Simulation summary

We ran PBE+U on Mn₂HfCrO₆ (Pmm2) and found that its average volume per atom is 13.1 A^3/atom.
When WNbSiGe (Pmm2) is calculated with r2SCAN meta-GGA, the theoretical density is 9.860 g/cc, the ⟨d_NN⟩ is 2.570 Å, the a is 3.063 Å, the unit cell dimension b is 7.491 Å, the c is 5.541 Å and the average Nb-site bond length (12 nearest neighbors) is 2.887 Å.
We ran GGA-PBEsol on MgCdZn₂O₄ (Amm2) (-1.6% uniaxial strain along [010]) and found that its distance from Cd to its farthest first-shell neighbor is 2.223 Å and its mean transverse strain ε_trans is 0.470 %.
We ran r2SCAN meta-GGA on B₆N₅P (P-6m2) (remark: doubtful: the gap is so narrow that the bands may be crossed or inverted) and found that its calculated smallest valence-to-conduction band gap at the same k-point is 0.108 eV.
When orthorhombic tantalum(V) nitride (-2% biaxial strain in the (001) plane) is calculated with GGA-PBEsol, the effective mass of electrons is 0.35 m₀.
When IrNi₂Au (Pmmm) (at 3 GPa) is calculated with SevenNet-0 (machine-learned potential), the average volume per atom is 13.3 A^3/atom.
When In₆Ga₂Te₇S (Amm2) is calculated with r2SCAN meta-GGA (remark: doubtful: the gap is so narrow that the bands may be inverted), the directionally averaged hole effective mass (harmonic mean) is 0.357 m₀.
We ran HSE06@PBE on LaYAl₂O₆ (R32) (+1% uniaxial strain along [0001]) and found that its calculated smallest valence-to-conduction band gap at the same k-point is 6.751 eV.